Simulation summary

Calculations on AlZnAu$_{2}$Mg (#156) with AM05 (remark: doubtful: it includes the strain energy of another functional's geometry) yield a formation energy of -0.4 eV per atom.

Calculations on Rb2LiAsF6 (Fm-3m) with PET-MAD-S 1.6 (machine-learned potential) yield a formation energy of -2.7 eV per atom.

Calculations on Sr$_{4}$Sb$_{2}$O (#107) with PBEsol yield a formation energy of -1.6 eV per atom.

Calculations on AlIn$_{2}$Cu$_{3}$O$_{6}$ (#12) with r2SCAN yield a formation energy of -1.6 eV per atom.

With WC, we obtain for Bi$_{4}$Pt$_{4}$Ti$_{2}$Hf (#121) (remark: doubtful: it includes the strain energy of another functional's geometry) a formation energy of -0.5 eV per atom.

Calculations on MoWO$_{6}$ (#160) with MS2 (remark: doubtful: it includes the strain energy of another functional's geometry) yield a formation energy of -2.0 eV per atom.

With r2SCAN, we obtain for Ba$_{2}$S$_{3}$ (#36) a formation energy of -1.9 eV per atom.

Calculations on NbB$_{4}$ (#71) with PET-OMat-S (machine-learned potential) yield a formation energy of 0.0 eV per atom.

With r2SCAN, we obtain for Pt$_{3}$Si$_{2}$ (#63) a formation energy of -0.7 eV per atom.

Calculations on K4CdP2 (R-3m) with PET-OMAD-S (machine-learned potential) yield a formation energy of -0.3 eV per atom.

With RPA@r2SCAN, we obtain for ringwoodite (Mg$_{2}$SiO$_{4}$) a formation energy of -3.1 eV per atom. Measurements on it find a formation enthalpy of -2133.2 kJ/mol, or -3.1585 eV/atom (γ (spinel), 298 K, assessed from calorimetry and phase equilibria).

With r2SCAN+rVV10, we obtain for Sr2NiAu3Zn4 (Amm2) a formation energy of -0.4 eV per atom.

With PBEsol, we obtain for SrCaAg2Zn2Si4 (C222) a formation energy of -0.4 eV per atom.

Calculations on AgSr$_{2}$Sb (#166) with PET-OMat-S (machine-learned potential) yield a formation energy of -0.7 eV per atom.

Calculations on VZrO$_{4}$ (#7) with r2SCAN yield a formation energy of -3.1 eV per atom.

Calculations on CsGeO$_{6}$I (#149) with LAK yield a formation energy of -1.3 eV per atom.

Calculations on ScNiRh2B2 (Cccm) with PBEsol yield a formation energy of -0.6 eV per atom.

With OFR2, we obtain for LaPdZnPb2 (I-4m2) a formation energy of -0.4 eV per atom.

Calculations on InAgZr$_{2}$ (#123) with LDA yield a formation energy of -0.3 eV per atom.

Calculations on HfZr2C (Cmmm) with HSE06 (remark: doubtful: it includes the strain energy of another functional's geometry) yield a formation energy of -0.5 eV per atom.

Calculations on MoAl$_{2}$Ba$_{3}$O$_{9}$ (#164) with rMS-RPBEl yield a formation energy of -2.6 eV per atom.

Calculations on AuYOSe (#67) with HSE06 yield a formation energy of -2.0 eV per atom.

Calculations on HfScS (#129) with PBEsol yield a formation energy of -1.2 eV per atom.

Calculations on Ni2CuIn3 (Cmmm) with r2SCAN yield a formation energy of -0.2 eV per atom.